First-principles data

trigonal SrBi₂O₆ (strontium bismuth oxide) [P-31m], S_O center, sublattice concentration 1/18 / BLYP (remark: doubtful: it includes the strain energy of another functional's geometry) / substitutional energy 2.06 eV
TaB2 [P-3m1], Cu substituting for Ta, 1 in 18 / DFT-r2SCAN / average DOS within approximately ±0.4 eV of the Fermi level 0.275 states/eV per atom